Cs2TcBr6 in Fm-3m, (110) surface, 14.8 Å film | PET-OMat-S (machine-learned potential) | E_surf: 0.06 J/m2
HfZr2C3 in P-3m1, (10-10) surface, 5.7 Å film | TM (remark: doubtful: it includes the strain energy of another functional's geometry) | E_surf: 4.01 J/m2
orthorhombic BiAlO₄ (100) in #65, 6.5 Å thick layer | DFT-r2SCAN | E_surf: 1.51 J/m2
orthorhombic silver tetrathioarsenate (100) in #31, 7.7 Å thick layer | BLYP+D3 (remark: doubtful: it includes the strain energy of another functional's geometry) | E_surf: 0.66 J/m2
monoclinic Zn₂AgPd₈ (100) in #12, 19.6 Å thick layer | DFT-HSE06 (remark: doubtful: it includes the strain energy of another functional's geometry) | E_surf: 1.53 J/m2
trigonal Al₂Ga₃Y (101̄0) in #164, 3.9 Å thick layer | MS0 (remark: doubtful: it includes the strain energy of another functional's geometry) | E_surf: 1.17 J/m2
tetragonal NiFe₂Mn (100) in #139, 5.2 Å thick layer | DFT-r2SCAN (remark: doubtful: it includes the strain energy of another functional's geometry) | E_surf: 2.01 J/m2
tetragonal molybdenum(IV) oxide (101), 7.8 Å thick layer | DFT-PBEsol (remark: doubtful) | E_surf: 0.71 J/m2